Calculated properties

With rev-vdW-DF2//r2SCAN+rVV10, we obtain for SiMe3Cl adsorbed on α-cristobalite SiO2(101) with 4.9 Si-CH3 per nm² (coverage 0.61 per nm², intact) (remark: not checked against measurements) an energy of adsorption, negative when adsorption is favorable of -0.31 eV.
Calculations on Au on Mo's site in free-standing monolayer 2H-MoSe2 with rev-vdW-DF2 (remark: such values missed their lab check) yield a (0/-) acceptor level above the valence band of 0.98 eV, a (0/-) acceptor level below the conduction band of 0.51 eV, a (0/-1) charge transition level relative to the vacuum level of -4.55 eV, a (-/2-) double acceptor level above the valence band of 1.87 eV, a (-/2-) double acceptor level below the conduction band of -0.37 eV and a (-1/-2) charge transition level relative to the vacuum level of -3.67 eV.
Calculations on a Zn atom (bonded to 4 O; 3.39 Å from the defect) at an O vacancy (charge 0; the missing O was bonded to 3 In and 1 Zn; nearest metals In at 2.0 Å, In at 2.4 Å, Zn at 2.6 Å, In at 2.8 Å and Zn at 3.4 Å) in indium zinc oxide (amorphous, 1 In per 1 Zn) with r2SCAN (remark: such values missed their lab check; a learned potential made the glass) yield a C_Q(⁶⁷Zn) of 49.7 MHz and an EFG tensor asymmetry of 0.66.
Calculations on a complex of a N vacancy and antisite Si on the N sublattice in beta-silicon nitride (defect charge +2, C1 point symmetry) with HSE06 at r2SCAN's lattice yield a Si-N bond distance at the defect site of 1.921 Å.
Calculations on a C atom (in C6H19N2Si, which has no bond to the surface; bonded to 3 H and Si; C-Si 1.84 Å) of reacted SiMe2(NMe2)2 (turned into C6H19N2Si (with H from the slab, with no bond to the surface)) on TiN(111) with a complete O monolayer at the would-be N positions and 1/3 ML of H bound to O (surface coverage 1.08 nm⁻²) with r2SCAN ΔSCF on r2SCAN+rVV10 geometries (remark: not checked against measurements; an idealized termination; other products may be lower; the hole is probably overscreened in this small cell; a charge-transfer final state, so the main line may lie higher) yield a C 1s core-level shift relative to C bonded to 3 H and Si in gas-phase SiMe2(NMe2)2 after adding the work function of the adsorbate-free surface of -0.18 eV and a final-state (screening) part of the C 1s shift (relative to C bonded to 3 H and Si in gaseous SiMe2(NMe2)2, after adding the adsorbate-free surface's work function) of -1.48 eV.
Calculations on solid Mo(C5H5)(CF3)(CO)3 (CF3 has SMILES F[C-](F)F) (molecular crystal, space group P1, 1 formula unit per primitive cell) with r2SCAN-D4//rev-vdW-DF2 (remark: the same calculation in rev-vdW-DF2 missed its lab check on differences between like compounds; melting and decomposition are ignored; this method overstates metal-organics' vapor pressures, on average over tenfold) yield a common logarithm of the equilibrium vapor pressure in Pa at 25 °C of 0.7, a common logarithm of the equilibrium vapor pressure in Pa at 75 °C of 2.8, a common logarithm of the equilibrium vapor pressure in Pa at 125 °C of 4.4 and a sublimation temperature at 1 Torr vapor pressure of 330 K.
With r2SCAN on HSE06 geometries, we obtain for a C interstitial in α-alumina [R-3c, no. 167] (charge +1, spin 1/2, about C1 symmetry, nucleus: Al with 5 O at 1.80 to 2.06 Å and 1 C at 1.86 Å, 1.86 Å from the atom with the most spin) (remark: this charge is never the stable one; the isotropic part lacks core polarization) an a_iso(²⁷Al) of -30.9 MHz and an axial part b of the aluminum-27 hyperfine interaction (A∥ = A_iso + 2b) of 2.75 MHz.
With HSE06-D3//r2SCAN+rVV10, we obtain for bare Si(111)-(2×2) with adatoms and rest atoms, with adsorbed H₂S (coverage 0.65 per nm², reacted: split into SH (on Si) and H (on Si), 1 S-H bond opened) (remark: the same calculation in r2SCAN+rVV10 missed its lab check; other products may be lower) a reactive adsorption energy from the gas (negative if exothermic) of -2.42 eV.